r2SCAN run on Zr₃O₃N₂ (Cmcm, #63), 600 K finished: median phonon mean free path for heat conduction = 37 nm, median group velocity of heat-carrying phonons = 3.6 km s⁻¹, median relaxation time of heat-carrying phonons = 8.7 ps
r2SCAN+rVV10 run on Rb₄LaCe₃S₈ (R3̄m, #166), 300 K finished: median phonon mean free path for heat conduction = 26 nm, median group velocity of heat-carrying phonons = 2.1 km s⁻¹, median relaxation time of heat-carrying phonons = 12 ps
r2SCAN run on AgPtTeO6 (C2/c), at 300 K finished: median phonon mean free path for heat conduction = 42 nm, median group velocity of heat-carrying phonons = 2.4 km s⁻¹, median relaxation time of heat-carrying phonons = 16 ps
r2SCAN run on Tb2O2S (P-3m1), at 300 K finished: median phonon mean free path for heat conduction = 62 nm, median group velocity of heat-carrying phonons = 2.6 km s⁻¹, median relaxation time of heat-carrying phonons = 23 ps
r2SCAN run on BaWTeO5F2 (P21/c), at 300 K finished: median phonon mean free path for heat conduction = 6.8 nm, median group velocity of heat-carrying phonons = 1.7 km s⁻¹, median relaxation time of heat-carrying phonons = 4.1 ps
r2SCAN run on CaGe(PO₄)₂ (C2/c, #15), 300 K finished: median phonon mean free path for heat conduction = 20 nm, median group velocity of heat-carrying phonons = 3.6 km s⁻¹, median relaxation time of heat-carrying phonons = 4.4 ps
r2SCAN+rVV10 run on SnGe2As3 (C2/m), at 300 K finished: median phonon mean free path for heat conduction = 86 nm, median group velocity of heat-carrying phonons = 1.9 km s⁻¹, median relaxation time of heat-carrying phonons = 44 ps
r2SCAN run on NbPd₂ (Immm, #71), 600 K finished: median phonon mean free path for heat conduction = 6.8 nm, median group velocity of heat-carrying phonons = 2.1 km s⁻¹, median relaxation time of heat-carrying phonons = 3.5 ps
r2SCAN run on CsSmO₂ (P6₃/mmc, #194), 300 K finished: median phonon mean free path for heat conduction = 19 nm, median group velocity of heat-carrying phonons = 2.4 km s⁻¹, median relaxation time of heat-carrying phonons = 8.6 ps
r2SCAN+rVV10 run on CaIn₂P₂ (R3̄m, #166), 300 K finished: median phonon mean free path for heat conduction = 87 nm, median group velocity of heat-carrying phonons = 2.5 km s⁻¹, median relaxation time of heat-carrying phonons = 31 ps
r2SCAN run on Ba₂Zr₇O₁₆ (R3̄, #148), 300 K finished: median phonon mean free path for heat conduction = 36 nm, median group velocity of heat-carrying phonons = 3.5 km s⁻¹, median relaxation time of heat-carrying phonons = 9.1 ps
r2SCAN run on Ca₆PtO₈ (Fm3̄m, #225), 600 K finished: median phonon mean free path for heat conduction = 29 nm, median group velocity of heat-carrying phonons = 3.4 km s⁻¹, median relaxation time of heat-carrying phonons = 8.2 ps